compound  space group  theory  volume per atom [Å³/atom]
ordered AuAl$_{0.5}$In$_{0.5}$S$_{2}$  P222$_{1}$  PET-MAD-S 1.6 (machine-learned potential)  22.7